formula & space group & system & theory & remark & result & observed \\
\hline
B1 CTa & - & P on the C site, 1 of 16 replaced & PBE & doubtful: it includes the strain energy of another functional's geometry & ΔE$_{sub}$ 1.8 eV & - \\
Zr2CSn MAX phase & P63/mmc & B substituting for C, 1 in 8 & LDA & - & electronic density of states near the Fermi level (within about 0.4 eV) 0.378 states/eV per atom & - \\
Al$_4$As$_4$GaP & I-4 & - & SevenNet-l3i5+D3(BJ) (machine-learned potential) & - & bulk elastic modulus 77 GPa & - \\
chalcopyrite AgGaS$_2$(110) slab & - & 5.9-Å-thick slab & PBE & - & theoretical band-gap energy 1.7 eV & bulk AgGaS2 (I-42d): band gap 2.75 eV (298 K) \\
Ta2Nb2TiC5 & Cm & neutral C vacancy (site 4 of 5), 30-atom cell, from the pure elements & PBE & - & defect formation enthalpy ΔH$_f$ 0.2 eV & - \\
Ag$_2$BrCl$_2$Li(11-20) slab & P3m1 & 7.7-Å-thick slab & LAK & - & electron affinity 3.7 eV & - \\
N$_5$Sc$_3$Y$_2$ & I4/mmm & - & PBEsol & - & a 3.292 Å; cell parameter along the c axis 23.08 Å; calculated density 5.081 g/cm^3; average nearest-neighbor distance ⟨d$_{NN}$⟩ 2.234 Å; average distance d$_{avg}$ from Y to the 6 nearest atoms 2.365 Å & - \\
Mg12As6BiP & R-3m & - & PET-OMAD-S (machine-learned potential) & - & cell volume per atom 24 Å3/atom & - \\